First-principles data

compound & symmetry & system & theory & largest moment of an atom by PBEsol+U+V [μB] \\
\hline
MnO$_6$Sn$_2$ & No. 136 & element: Mn & PBEsol+U+V (U and V by linear response) & 2.84 \\
In3VO6 & R-3 & element: V & PBEsol+U+V (U and V by linear response) & 1.59 \\